Calculated properties

Calculations on Zn_Ga near the Al2O3/cation-terminated In0.5Ga0.5As(001) interface (3.4 Å into the In0.5Ga0.5As from interface 1, the upper cation-terminated (001) face of In0.5Ga0.5As against Al2O3) with DFT-r2SCAN (remark: one site in one model; shallow levels aren't counted) yield a sole stable charge state within the In0.5Ga0.5As band gap of -1 e.